Task: estimate the optB88-vdW on rev-vdW-DF2 geometries result for an ordered monolayer of the sulfonic acid C8H18O3S (R-SO3H → RSO3* + H*, R = octyl, H* on a surface anion) on clean RuO2(110) surface (remark: not checked against measurements; r2SCAN+rVV10's magnetism here may be an artefact; a small difference, which magnifies errors; at one density or more, without spin, though the layer may be magnetic).
Answer: reaction energy per additional molecule as coverage goes from 2.55 to 3.40 nm⁻² (negative if favourable) -2.0 eV

Task: estimate the optB88-vdW on rev-vdW-DF2 geometries result for an ordered monolayer of the thiol C7H8S (R-SH → RS* + H*, R = benzyl, H* on a surface anion) on clean GaN(10-10) surface (remark: not checked against measurements; a small difference, which magnifies errors).
Answer: reaction energy per additional molecule as coverage goes from 2.43 to 3.04 nm⁻² (negative if favourable) -2.9 eV and reaction energy per additional molecule as coverage goes from 3.04 to 4.06 nm⁻² (negative if favourable) -3.4 eV

Task: estimate the rev-vdW-DF2 result for an ordered monolayer of the phosphonic acid C11H23O3P (R-PO(OH)2 → RPO3H* + ½ H2, R = undec-10-enyl) on bare Ag(111) (remark: not checked against measurements; a small difference, which magnifies errors).
Answer: reaction energy per additional molecule as coverage goes from 3.47 to 3.97 nm⁻² (negative if favourable) -2.2 eV and reaction energy per additional molecule as coverage goes from 3.97 to 4.63 nm⁻² (negative if favourable) -1.4 eV

Q: What does BEEF-vdW on rev-vdW-DF2 geometries give for an ordered monolayer of the alcohol C10H5F17O (R-OH → RO* + ½ H2, R = 1H,1H,2H,2H-perfluorodecyl) on clean W(110) (remark: not checked against measurements; a small difference, which magnifies errors)?
A: The reaction energy per additional molecule as coverage goes from 2.36 to 2.83 nm⁻² (negative if favourable) is -2.4 eV and the reaction energy per additional molecule as coverage goes from 2.83 to 3.54 nm⁻² (negative if favourable) is -1.7 eV.

Q: What does r2SCAN+rVV10 on rev-vdW-DF2 geometries give for an ordered monolayer of the silanetriol C10H7F17O3Si (O-H* + R-Si(OH)3 → O-Si(OH)2R* + H2O, R = 1H,1H,2H,2H-perfluorodecyl) on α-quartz SiO2(10-10) with 7.6 vicinal silanols per nm² (remark: not checked against measurements; the silanes aren't cross-linked; a small difference, which magnifies errors)?
A: The reaction energy per additional molecule as coverage goes from 2.55 to 3.82 nm⁻² (negative if favourable) is -1.5 eV.

Q: What does rev-vdW-DF2 give for an ordered monolayer of the phosphonic acid C11H23O3P (R-PO(OH)2 → RPO3H* + ½ H2, R = undec-10-enyl) on clean Rh(111) (remark: not checked against measurements; a small difference, which magnifies errors)?
A: The reaction energy per additional molecule as coverage goes from 3.22 to 4.02 nm⁻² (negative if favourable) is -2.4 eV and the reaction energy per additional molecule as coverage goes from 4.02 to 4.60 nm⁻² (negative if favourable) is -1.8 eV.

Q: What does r2SCAN+rVV10 on rev-vdW-DF2 geometries give for an ordered monolayer of the phosphonic acid C8H19O3P (R-PO(OH)2 → RPO3* + H2, R = octyl) on clean Ni(111) (remark: not checked against measurements; a small difference, which magnifies errors)?
A: The reaction energy per additional molecule as coverage goes from 3.21 to 3.85 nm⁻² (negative if favourable) is 0.6 eV and the reaction energy per additional molecule as coverage goes from 3.85 to 4.81 nm⁻² (negative if favourable) is -3.8 eV.

Task: estimate the optB88-vdW on rev-vdW-DF2 geometries result for an ordered monolayer of the amine C10H6F17N (R-NH2 → RNH2*, R = 1H,1H,2H,2H-perfluorodecyl) on bare Pt(111) (remark: not checked against measurements; a small difference, which magnifies errors).
Answer: reaction energy per additional molecule as coverage goes from 2.50 to 3.00 nm⁻² (negative if favourable) -1.8 eV and reaction energy per additional molecule as coverage goes from 3.00 to 3.75 nm⁻² (negative if favourable) -1.8 eV

Q: What does BEEF-vdW on rev-vdW-DF2 geometries give for an ordered monolayer of the amine C6H7N (R-NH2 → RNH2*, R = phenyl) on clean Al(111) (remark: not checked against measurements; a thicker slab binds a little more weakly; a small difference, which magnifies errors; at one density or more, not every molecule is bonded to the surface)?
A: The reaction energy per additional molecule as coverage goes from 3.63 to 4.15 nm⁻² (negative if favourable) is -1.4 eV and the reaction energy per additional molecule as coverage goes from 4.15 to 4.84 nm⁻² (negative if favourable) is 0.2 eV.

Q: What does rev-vdW-DF2 give for an ordered monolayer of the carboxylic acid C7HF5O2 (R-COOH → RCOO* + H*, R = pentafluorophenyl, H* on a surface anion) on clean Cu2O(111) surface (remark: not checked against measurements; a non-stoichiometric surface may be more stable; a small difference, which magnifies errors; at one density or more, includes a rearrangement of the surface; at one density or more, protons moved, so the layer isn't quite the equation's product)?
A: The reaction energy per additional molecule as coverage goes from 2.15 to 3.23 nm⁻² (negative if favourable) is -2.3 eV.

Q: What does BEEF-vdW on rev-vdW-DF2 geometries give for an ordered monolayer of the sulfonic acid C18H38O3S (R-SO3H → RSO3* + ½ H2, R = octadecyl) on clean Ir(111) (remark: not checked against measurements; a thicker slab probably binds a little more strongly; a small difference, which magnifies errors)?
A: The reaction energy per additional molecule as coverage goes from 3.93 to 4.49 nm⁻² (negative if favourable) is -0.7 eV and the reaction energy per additional molecule as coverage goes from 4.49 to 5.24 nm⁻² (negative if favourable) is 0.1 eV.

Task: estimate the BEEF-vdW on rev-vdW-DF2 geometries result for an ordered monolayer of the carboxylic acid C12H22O2 (R-COOH → RCOO* + H*, R = undec-10-enyl, H* on a surface anion) on bare (-111)-oriented monoclinic ZrO2 surface (remark: not checked against measurements; a small difference, which magnifies errors).
Answer: reaction energy per additional molecule as coverage goes from 2.25 to 4.51 nm⁻² (negative if favourable) -1.5 eV